At the r²SCAN level, MgTiO3 (space group C2/m) (+3% biaxial strain in the (001) plane, other dimensions held) shows a hole conductivity effective mass (directional harmonic mean) of 2.964 m0, a strain energy of 19.82 meV/atom and a direction-averaged in-plane stress σip (positive for tension) of 9.517 GPa.
At the GGA-PBEsol level, aluminum nitride (AlN) (-1.6% biaxial strain in the (10-10) plane) shows a static k value of 8.6. In the lab, unstrained AlN (P63mc) shows a static permittivity of 8.8 (298 K).
According to PBE+D3(BJ), ordered SnS₀.₅Se₁.₅ (space group P3̄m1) (+1% biaxial strain in the (0001) plane) has a hole conductivity effective mass (directional harmonic mean) of 0.549 m0, a strain energy of 1.763 meV/atom and a direction-averaged in-plane stress σip (positive for tension) of 1.137 GPa.
At the GGA-PBEsol level, Y2ScInN4 (space group C2/m) (+2.4% uniaxial strain along [001], other dimensions held) shows a lowest ω_opt(Γ) (< 0 if imaginary) of 107.3 cm^-1 and a mean high-frequency relative permittivity of 9.586.
At the r²SCAN level, Ga₅AlN₆ (space group R3) (-0.5% uniaxial strain along [0001]) shows a hole conductivity effective mass (directional harmonic mean) of 0.498 m0, a strain energy of 0.336 meV/atom and a σ (uniaxial, tension positive) of -1.780 GPa.
According to GGA-PBEsol, Mn₂ZrGeO₆ (space group R3) (remark: doubtful) has a hole conductivity effective mass (directional harmonic mean) of 5.657 m0.
At the GGA-PBE level, Pb₂Si₄CGe₅ (space group P3m1) shows a DOS within ~0.4 eV of EF of 0.371 states/eV per atom.
At the r²SCAN level, LiSbSe₂ (space group I4₁/amd) (-1.5% biaxial strain in the (100) plane) shows a strain energy of 4.063 meV/atom and a direction-averaged in-plane stress σip (positive for tension) of -1.960 GPa.